With harmonic transition-state theory on RPBE//rev-vdW-DF2, we obtain for the elementary step acac* + H2O* -> Hacac* + OH* on the Ni(111) surface (Hacac: acetylacetone (enol), acac: acetylacetonate) a log₁₀(k_1/s⁻¹), forward step, per site with θ = 1 for each adsorbed reactant, T = 200 °C of 9.1, a log₁₀(k_1/s⁻¹), forward step, per site with θ = 1 for each adsorbed reactant, T = 300 °C of 9.5, a log₁₀(k_1/s⁻¹), forward step, per site with θ = 1 for each adsorbed reactant, T = 400 °C of 9.8 and a lg(k_rev/s⁻¹) at 300 °C, site-normalised, unit coverages of 11.8.
With harmonic transition-state theory on RPBE//rev-vdW-DF2, we obtain for the reaction CF3C(O)CCOH* → CF3C(O)CCO* + H* on Ir(211) a log10(k_f/s⁻¹) at 200 °C of 8.1, a log10(k_f/s⁻¹) at 300 °C of 9.0, a log10(k_f/s⁻¹) at 400 °C of 9.7, a lg(k_rev/s⁻¹) at 300 °C, site-normalised, unit coverages of 2.8 and a log10 of the reactive sticking probability at 300 °C of 0.0.
With harmonic transition-state theory on RPBE//rev-vdW-DF2, we obtain for the reaction Ru(CH2CHCHCH2)(PhEt)* → Ru(CH2CHCHCH2)* + PhEt* on Ru(0001) precovered with 1.3 PhEt per nm² (1.59 nm² cell, PhEt: ethylbenzene) (remark: an earlier saddle may be higher; may be too fast, as any rise to the separated fragments isn't counted; the reactant is unbound in this method, so this means little) a log10(k_f/s⁻¹) at 200 °C of 12.6, a log10(k_f/s⁻¹) at 300 °C of 12.7 and a log10(k_f/s⁻¹) at 400 °C of 12.8.
With harmonic transition-state theory on r2SCAN+rVV10//rev-vdW-DF2, we obtain for the splitting of surface-bound Ta(NH2)(HI)I into surface-bound Ta(NH2)I and HI on the nitrogen-terminated (10-11) face of the epsilon phase of TaN (remark: the same calculation in rev-vdW-DF2 missed its lab check on barriers; only an estimate, as no saddle converged) a log10(k_f/s⁻¹) at 200 °C of 8.8, a log10(k_f/s⁻¹) at 300 °C of 9.5, a log10(k_f/s⁻¹) at 400 °C of 10.0 and a lg(k_rev/s⁻¹) at 300 °C, site-normalised, unit coverages of 5.3.
Calculations on the reaction CH2NH2* → CH2NH* + H* on Al-terminated γ-TiAl(110) with harmonic transition-state theory on optB88-vdW//rev-vdW-DF2 (remark: the same calculation in rev-vdW-DF2 missed its lab check on barriers) yield a log10(k_f/s⁻¹) at 200 °C of 4.0, a log10(k_f/s⁻¹) at 300 °C of 5.6, a log10(k_f/s⁻¹) at 400 °C of 6.7 and a lg(k_rev/s⁻¹) at 300 °C, site-normalised, unit coverages of 1.6.
With harmonic transition-state theory on r2SCAN+rVV10//rev-vdW-DF2, we obtain for Si2(a) → 2 Si(a), CoAl(110), Al/Co termination (remark: the same calculation in rev-vdW-DF2 missed its lab check on barriers; the slab's lower magnetic state isn't used) a log10(k_f/s⁻¹) at 200 °C of 6.2, a log10(k_f/s⁻¹) at 300 °C of 7.3, a log10(k_f/s⁻¹) at 400 °C of 8.1 and a lg(k_rev/s⁻¹) at 300 °C, site-normalised, unit coverages of 6.7.
With harmonic transition-state theory on r2SCAN+rVV10//rev-vdW-DF2, we obtain for the reaction MoO2Cl2* + B* → MoO2Cl* + BCl* on Mo(321) (remark: the same calculation in rev-vdW-DF2 missed its lab check on barriers; only an estimate, as no saddle converged) a log₁₀(k_1/s⁻¹), forward step, per site with θ = 1 for each adsorbed reactant, T = 200 °C of -0.5, a log₁₀(k_1/s⁻¹), forward step, per site with θ = 1 for each adsorbed reactant, T = 300 °C of 2.0, a log₁₀(k_1/s⁻¹), forward step, per site with θ = 1 for each adsorbed reactant, T = 400 °C of 3.7 and a lg(k_rev/s⁻¹) at 300 °C, site-normalised, unit coverages of 3.4.
Calculations on dissociation of adsorbed COOH into CO2* and H* on Si-terminated CoSi2(111) with harmonic transition-state theory on RPBE//rev-vdW-DF2 yield a log10(k_f/s⁻¹) at 200 °C of 3.4, a log10(k_f/s⁻¹) at 300 °C of 5.1, a log10(k_f/s⁻¹) at 400 °C of 6.3 and a lg(k_rev/s⁻¹) at 300 °C, site-normalised, unit coverages of 2.1.